Simulation summary

RPBE//rev-vdW-DF2 run on CHCHNH adsorbed on Ni/Si-terminated NiSi(010) (axes b < a < c) (remark: the same calculation in rev-vdW-DF2 missed its lab check) finished: formation energy (against CH4(g), NH3(g) and H2(g)) = 2.41 eV
HSE06 on r2SCAN geometries run on amorphous InGaZnO4 (cooled at 270 K/ps), Ga atom (bonded to 4 O at 1.83 to 1.90 Å), defect-free, quenched sample 4 (remark: such values missed their lab check; a learned potential made the glass) finished: quadrupole coupling C_Q of ⁷¹Ga = 12.4 MHz
HSE06 on r2SCAN+rVV10 geometries run on freestanding (001)-oriented monoclinic ZrO2 (P21/c) thin film with a thickness of 6 cation layers, 2 HF(ads) per side per cell, cell area 27 Å² (remark: this method missed its lab check; sensitive to the arrangement of H; the k-mesh can miss a band edge) finished: ionisation energy (from the bulk band edge, mean of both faces) = 8.11 eV
r2SCAN+rVV10 run on clean W(110), reaction Hf(NMe2)4 → C8H23HfN4* + H* (by C-H scission; Hf(NMe2)4 = tetrakis(dimethylamido)hafnium) at a full inhibitor layer of aniline (bound by aniline → C6H6N* + ½ H2; 2.0 per nm²), less one molecule per cell,, A = 1.48 nm² per cell (remark: not checked against measurements) finished: reaction energy (from the separated reactants to the adsorbed products) = -3.82 eV